PbSi2O6 [P-31m] | PBE0 | volume per atom: 10 Å³ per atom
Li2HgGeO4 [I-42m] | hybrid DFT (HSE06) | volume per atom: 12 Å³ per atom
CoAlTe [C2/m] | r²SCAN+rVV10 | volume per atom: 22 Å³ per atom
Ge2Si5H2 [Aem2] | r²SCAN+D4 | volume per atom: 21 Å³ per atom